Calculated properties

Crystal & Space group & System & Theory & Remark & Surface energy per unit area [J/m²] \\
\hline
InTeBr & P21/c & (111) face & r2SCAN+rVV10 & - & 0.24 \\
Ca2CuNiN2 & P42/mnm & (001) face, same facet, different termination & DFT (r2SCAN) & - & 1.70 \\
C15 LaRh2 & Fd-3m & (111) face & DFT (PBE) & - & 1.44 \\
thallium fluoride (TlF) & Pbcm & (201) face & r2SCAN+rVV10 & - & 0.27 \\
CsPd4Sb4 & P2/m & (001) surface, another cut & r2SCAN+rVV10 & - & 0.25 \\
K2H7F9 & P1 & (110) face & r2SCAN+rVV10 & - & 0.18 \\
rock-salt PaAs & - & (100) face & DFT (PBE) & - & 1.03 \\
CaScGe2 & P21/m & (10-2) surface & DFT (r2SCAN) & - & 0.96 \\
CsIr2AsP & I4mm & (001) surface & DFT (PBE) & - & 0.24 \\
Ba2AcPb & Fm-3m & (111) face & r2SCAN+rVV10 & perhaps lowered by a distortion & 0.16 \\
BaNiAs & Cmce & (100) face, without spin polarization & DFT (r2SCAN) & - & 0.61 \\
Sm3Ni2RuAl3 & P-62m & (21-31) face, without spin polarization & DFT (r2SCAN) & - & 1.37 \\
Sr2Pd2Al & Immm & (011) face & DFT (PBE) & - & 0.63 \\
LaNCl & C2/m & (001) face & r2SCAN+rVV10 & - & 0.11 \\
YRu & Pm-3m & (210) surface & DFT (PBE) & - & 1.59 \\
ScRh3C & Pm-3m & (210) face & DFT (r2SCAN) & - & 2.15 \\